| compound | symmetry | system | method | remark | surface energy [J/m2] | measured |
|---|---|---|---|---|---|---|
| Co | Fm-3m | (111) surface, 18.3 Å film | RPBE | - | 1.88 | Co (Fm-3m): mean surface energy = 1.95 J/m² (solid-vapour, near melting point) |
| HfZr2S6 | P-3m1 | (10-10) surface, 8.1 Å film | DFT (r2SCAN) | - | 0.12 | - |
| cubic double perovskite Ba2YTaO6 | - | (1 1 0)-oriented surface, slab thickness = 8.9 Å | SevenNet-l3i5 (machine-learned potential) | - | 1.22 | - |
| SiO2 | #9 | (0 1 0)-oriented surface, slab thickness = 8.7 Å | DFT (LDA) | doubtful: it includes the strain energy of another functional's geometry | 1.96 | SiO2 (amorphous): mean surface energy = 0.259 J/m² (296 K, surface enthalpy, dried precipitated silica gel, heat of solution calorimetry) |
| InAl2As3 | #119 | (1 0 0)-oriented surface, slab thickness = 6.2 Å | DFT (PBEsol) | - | 0.76 | - |
| HfZr2N3 | #71 | (0 0 1)-oriented surface, slab thickness = 9.6 Å | optB86b-vdW | doubtful: it includes the strain energy of another functional's geometry | 2.89 | - |
| Ga2Al3Sb5 | #160 | (11-20)-oriented surface, slab thickness = 8.8 Å | SevenNet-0 (machine-learned potential) | - | 0.41 | - |
| rhombohedral Sb | R-3m | (11-20) surface, 19.5 Å film | DFT (PBE) | doubtful: it includes the strain energy of another functional's geometry | 0.40 | - |
| osbornite (TiN) | - | (0 0 1)-oriented surface, slab thickness = 10.6 Å | DFT (PBE) | - | 1.22 | - |
| CoNiSi4 | P4/nmm | (100) surface, 7.5 Å film | DFT (PBE) | doubtful: it includes the strain energy of another functional's geometry | 1.44 | - |
| B19 TiPd | #51 | (0 0 1)-oriented surface, slab thickness = 9.8 Å | SevenNet-l3i5 (machine-learned potential) | - | 1.36 | - |
| PdNiSi2 | P4mm | (110) surface, 6.8 Å film | PET-OMat-S (machine-learned potential) | - | 0.76 | - |